First-principles data

Sr2SiSe4 (Pnma) by HSEsol => computed minimum vertical gap between the valence and conduction bands 3.36 eV, theoretical density 3.95 g/cc
trigonal Pb3FeSb8O24 (P-31m, trigonal) by r2SCAN+U+rVV10 => E_f -1.6 eV per atom
monoclinic potassium azide (C2/m, monoclinic) by r2SCAN, on the structure from r2SCAN+rVV10 => ε∞ (r2SCAN) 2.51 [lab value: KN3 (I4/mcm): electronic permittivity 2.3]
YPtGe (P63/mmc) by r2SCAN => E_f -1.2 eV per atom
cubic BaSrNiPoO6 (F-43m, cubic) by r2SCAN+U => theoretical density 7.14 g/cc, signed distance to the hull of all other phases (positive above) 23 meV per atom
tetragonal Li2Ag7Al3 (I4/mmm, tetragonal) by r2SCAN => net magnetic moment μ 0.0 μB per atom
trigonal KFe2F6 (P-31m, trigonal) by r2SCAN+rVV10 => E_f -2.7 eV per atom
monoclinic TlAg2AuS2 (C2/m, monoclinic) by r2SCAN+rVV10 => theoretical density 8.34 g/cc, signed distance to the hull of all other phases (positive above) 43 meV per atom, atomization energy per atom 3.29 eV per atom
Dy2TeS2 (Immm) by r2SCAN => atomic volume 30 Å^3/atom
quadruple perovskite CaCu3Fe4O12 (Im-3, cubic) by r2SCAN+U => theoretical density 5.42 g/cc, signed distance to the hull of all other phases (positive above) 44 meV per atom, N(EF) 0.20 per eV per atom
tetragonal Cr4Pt3Ge (I4/mmm, tetragonal) by PBE => theoretical density 12.53 g/cc, signed distance to the hull of all other phases (positive above) 28 meV per atom, atomization energy per atom 4.87 eV per atom, N(EF) 0.44 per eV per atom
orthorhombic silicon disulfide (Ibam, orthorhombic) by r2SCAN => net magnetic moment μ 0.0 μB per atom